First-principles data

DFT-r2SCAN run on gallium(III) selenite in P6_3/m finished: nearest neighbours (Se–O) = 1.71 Å, nearest neighbours (Ga–O) = 1.93 Å
r2SCAN+rVV10 run on Cd5S4Te in R3m finished: nearest neighbours (Cd–S) = 2.52 Å, nearest neighbours (Cd–Te) = 2.74 Å